DFT results

monoclinic ordered Sn₀.₁₂₅Ge₀.₇₅Si₀.₁₂₅ (Cm), neutral vacancy on the germanium sublattice (V_Ge) (site 10 of 12), 48-atom cell by BEEF-vdW → density of states within about 0.4 eV of the Fermi energy 0.136 states/eV per atom
rhombohedral MgLaPd₄In₂ (R3̄m) by HSE06 → density of states within about 0.4 eV of the Fermi energy 0.404 states/eV per atom
hexagonal Zr₃Co₂Ga₄ (P6̄), neutral cobalt-on-gallium antisite (Co_Ga) (9-fold site), 27-atom cell by HSE06 → density of states within about 0.4 eV of the Fermi energy 0.501 states/eV per atom
PtNiAl3 (P3m1), neutral Al vacancy (site 6 of 9), 45-atom cell by r2SCAN+rVV10 → density of states within about 0.4 eV of the Fermi energy 0.265 states/eV per atom
NbRh (Pmma), Pt substituting for Rh (site 2 of 2), 1 in 12 by HSE06 → density of states within about 0.4 eV of the Fermi energy 0.684 states/eV per atom
orthorhombic Co₈Fe₃Ru₃Ni₂ (Fmm2) by HSE12s → density of states within about 0.4 eV of the Fermi energy 0.306 states/eV per atom, spin polarisation near the Fermi level -32.77 %, largest atomic spin magnetic moment 3.351 μB
cubic PoSe₃ (Im3̄m) by PBEsol → density of states within about 0.4 eV of the Fermi energy 0.594 states/eV per atom, highest zone-center phonon frequency of the computed cell 163.4 cm-1
trigonal Sn₅Ge₂Si₅ (P3m1), neutral germanium-on-tin antisite (Ge_Sn) (site 4 of 5), 36-atom cell by HSE06 → density of states within about 0.4 eV of the Fermi energy 0.032 states/eV per atom